Simulation summary

Q: What does r2SCAN+rVV10 give for AgP10 [P-1]?
A: The E_exfol is 18.3 meV/Å^2, the E_exfoliation is 41 meV per atom, the ionization potential (IP) of the isolated layer is 5.27 eV, the monolayer electron affinity χ is 3.86 eV and the layer thickness z_max − z_min from atomic coordinates is 7.98 angstrom.

Q: What does r2SCAN+rVV10 give for GaIrSr2 [R3m]?
A: The E_exfol is 41.1 meV/Å^2, the E_exfoliation is 164 meV per atom, the monolayer DOS at E_F is 0.62 per eV per atom, the work function of the layer is 2.70 eV and the layer thickness z_max − z_min from atomic coordinates is 3.94 angstrom.

Q: What does r2SCAN+rVV10 give for CLa2 [R-3m]?
A: The E_exfol is 71.4 meV/Å^2, the E_exfoliation is 286 meV per atom, the exfoliation energy from a more stable stacking is 72.1 meV/Å^2, the monolayer DOS at E_F is 0.92 per eV per atom and the work function of the layer is 3.53 eV.

Q: What does r2SCAN+rVV10 give for OPb [P6_3mc]?
A: The E_exfol is 18.9 meV/Å^2, the E_exfoliation is 65 meV per atom and the ionization potential (IP) of the isolated layer is 4.88 eV.